First-principles data

## indium zinc oxide (amorphous, 1 In per 1 Zn), Zn atom (bonded to 5 O; 2.94 Å from the defect) at interstitial H (charge +1; as a hydroxyl; nearest metals Zn at 2.2 Å, Zn at 2.3 Å, In at 2.4 Å, Zn at 2.8 Å and In at 2.9 Å)
r²SCAN results
remark: not checked against measurements; a learned potential made the glass; without the cell's charged background, about 0.2 eV higher per unit of positive charge; with the core hole its sign may differ
Zn 1s binding energy shift without final-state effects, relative to the Zn average in the defect-free film: 0.04 eV
Zn 1s binding energy shift without final-state effects, relative to the same atom in the absence of the defect: 0.20 eV

## gallium zinc oxide (amorphous, 1 Ga per 5 Zn), Zn atom (bonded to 3 O; 3.76 Å from the defect) at interstitial H (charge +1; as a hydroxyl; nearest metals Ga at 2.3 Å, Zn at 2.6 Å, Ga at 2.7 Å, Zn at 2.9 Å and Zn at 3.1 Å)
r²SCAN results
remark: not checked against measurements; a learned potential made the glass; without the cell's charged background, about 0.2 eV higher per unit of positive charge; with the core hole its sign may differ
Zn 1s binding energy shift without final-state effects, relative to the Zn average in the defect-free film: 1.24 eV
Zn 1s binding energy shift without final-state effects, relative to the same atom in the absence of the defect: 0.00 eV

## InGaZnO₄ quenched into the amorphous state at 3 K ps⁻¹, Zn atom (bonded to 4 O; 3.39 Å from the defect) at interstitial H (charge -1; as H on metal; nearest metals Zn at 1.6 Å, In at 1.8 Å, In at 3.4 Å, In at 3.4 Å and Zn at 3.4 Å)
r²SCAN results
remark: not checked against measurements; a learned potential made the glass; usually not the lowest form at this charge; includes a lasting rearrangement of the glass; without the cell's charged background, about 0.2 eV higher per unit of positive charge; with the core hole its sign may differ
Zn 1s binding energy shift without final-state effects, relative to the Zn average in the defect-free film: -0.30 eV
Zn 1s binding energy shift without final-state effects, relative to the same atom in the absence of the defect: -0.10 eV

## a-InGaZnO (In:Ga:Zn = 2:1:1), Zn atom (bonded to 4 O; 2.49 Å from the defect) at interstitial H (charge -1; as H on metal; nearest metals Ga at 1.9 Å, In at 2.0 Å, Zn at 2.5 Å, In at 3.0 Å and In at 3.1 Å)
r²SCAN results
remark: not checked against measurements; a learned potential made the glass; usually not the lowest form at this charge; without the cell's charged background, about 0.2 eV higher per unit of positive charge; with the core hole its sign may differ
Zn 1s binding energy shift without final-state effects, relative to the Zn average in the defect-free film: 0.10 eV
Zn 1s binding energy shift without final-state effects, relative to the same atom in the absence of the defect: -0.12 eV

## a-InGaZnO (In:Ga:Zn = 5:1:6), Zn atom (bonded to 4 O; to 5 O without the defect; 2.59 Å from the defect) at an O vacancy holding one H (charge +1; as H on metal; the missing O was bonded to 2 In and 2 Zn; nearest metals Zn at 2.2 Å, In at 2.2 Å, Zn at 2.6 Å, Zn at 2.6 Å and In at 2.7 Å)
r²SCAN results
remark: not checked against measurements; a learned potential made the glass; without the cell's charged background, about 0.2 eV higher per unit of positive charge; with the core hole its sign may differ
Zn 1s binding energy shift without final-state effects, relative to the Zn average in the defect-free film: 0.56 eV
Zn 1s binding energy shift without final-state effects, relative to the same atom in the absence of the defect: 0.46 eV

## a-InGaZnO (In:Ga:Zn = 1:1:4), Zn atom (bonded to 4 O; 3.03 Å from the defect) (the higher in shift of 2 such) at interstitial H (charge -1; as H on metal; nearest metals Ga at 1.6 Å, Zn at 2.6 Å, Zn at 2.9 Å, Zn at 3.0 Å and Zn at 3.0 Å)
r²SCAN results
remark: not checked against measurements; a learned potential made the glass; usually not the lowest form at this charge; without the cell's charged background, about 0.2 eV higher per unit of positive charge; with the core hole its sign may differ
Zn 1s binding energy shift without final-state effects, relative to the Zn average in the defect-free film: -0.05 eV
Zn 1s binding energy shift without final-state effects, relative to the same atom in the absence of the defect: 0.09 eV

## a-InGaZnO (In:Ga:Zn = 1:1:2), Zn atom (bonded to 4 O; 3.05 Å from the defect) at interstitial H (charge -1; as H on metal; nearest metals Zn at 1.7 Å, Ga at 1.7 Å, Zn at 2.9 Å, Zn at 3.0 Å and In at 3.3 Å)
r²SCAN results
remark: not checked against measurements; a learned potential made the glass; usually not the lowest form at this charge; includes a lasting rearrangement of the glass; without the cell's charged background, about 0.2 eV higher per unit of positive charge; with the core hole its sign may differ
Zn 1s binding energy shift without final-state effects, relative to the Zn average in the defect-free film: 0.03 eV
Zn 1s binding energy shift without final-state effects, relative to the same atom in the absence of the defect: 0.17 eV

## a-InGaZnO (In:Ga:Zn = 1:3:6), Zn atom (bonded to 4 O; 2.40 Å from the defect) at interstitial H (charge +1; as a hydroxyl; nearest metals Zn at 2.4 Å, Zn at 2.5 Å, Zn at 2.6 Å, Zn at 2.8 Å and Zn at 2.9 Å)
r²SCAN results
remark: not checked against measurements; a learned potential made the glass; includes a lasting rearrangement of the glass; without the cell's charged background, about 0.2 eV higher per unit of positive charge; with the core hole its sign may differ
Zn 1s binding energy shift without final-state effects, relative to the Zn average in the defect-free film: -0.17 eV
Zn 1s binding energy shift without final-state effects, relative to the same atom in the absence of the defect: -0.14 eV